DFT results

Calculations on B1 Ge2 Si7 Sn2 (space group P1) (short dopant–dopant distance) with HSE yield a theoretical gap between filled and empty levels of 0.000 eV.
With rev-vdW-DF2, we obtain for the (001) face of As4 Fe1 (space group C2/m) (film thickness 9.3 Å) a theoretical band gap of 0.00 eV.
With r²SCAN, we obtain for Sr3CaHf4Sb8 (space group R-3m) a volume of 29.6 Å³/atom.
With HSE, we obtain for Ge2 Mg2 S2 Se1 Te1 (space group Cm) a theoretical band gap of 1.15 eV.
With MACE-MPA-0 (machine-learned potential), we obtain for Co2 Rh1 Sc3 (space group P4/mmm) a shear modulus (Hill average) of 59.68 GPa, a Young's modulus (Hill average) of 154.8 GPa, an elastic constant C11 of 230.5 GPa, an elastic constant C12 of 73.18 GPa, an elastic constant C13 of 78.01 GPa and an elastic constant C33 of 225.9 GPa.
With GGA-PBEsol, we obtain for the (110) face of Nb2 Ti1 (space group I4/mmm) (film thickness 11.5 Å) a surface energy of 2.14 J/m2.
Calculations on Pt1 Sb1 Te1 (space group P213) with r²SCAN+SOC yield a density of states within about 0.4 eV of the Fermi level of 0.457 states/eV per atom.
Calculations on the (100) surface of Np2Rh2In (space group P4/mbm) (3.7 Å film) with MACE-MPA-0 (machine-learned potential) yield a surface energy of 1.35 J/m2.
With HSEsol, we obtain for WMo4N5 (space group P-6m2) a density of states within about 0.4 eV of the Fermi level of 0.468 states/eV per atom.
Calculations on a neutral O vacancy in Mn7CdO12 (space group Im-3) (40-atom cell) with r²SCAN (remark: doubtful: the average over energy may be far from the value at the Fermi level itself, and can even change the other way) yield a spin polarisation near the Fermi level of 77.41 %.
Calculations on the (010) face of Cd3 Hg2 Se2 Te3 (space group Cm) (film thickness 4.5 Å) with HSEsol yield an electron affinity of 3.58 eV.
With HSEsol, we obtain for the (110) surface of ZrTiPdIn (space group P4mm) (6.4 Å film) a theoretical band gap of 0.00 eV.
With rev-vdW-DF2, we obtain for Va_{Ni}^{0} (next to 4 Fe and 8 Ni) in Fe1 Ge1 Ni6 (space group P4/mmm) (simulation box of 32 atoms) a density of states within about 0.4 eV of the Fermi level of 0.884 states/eV per atom, a spin polarisation near the Fermi level of -29.54 %, a net spin moment of the cell of 20.2 μB and a largest spin moment on one atom of 2.887 μB.
With B3PW91, we obtain for Ba_{Rb} (10-fold site) in ordered Rb2S0.5Se0.5 (space group R-3m) (1 in every 16 substituted) a largest spin moment on one atom of 0.010 μB.
Calculations on the (110) face of Au3 Ni1 (space group P4/mmm) (film thickness 10.2 Å) with r²SCAN yield a surface energy of 1.29 J/m2.
Calculations on the (100) surface of Sr4Sb2N (space group I4/mmm) (5.0 Å film) with HSE (remark: doubtful: it includes the strain energy of another functional's geometry) yield a surface energy of 0.56 J/m2.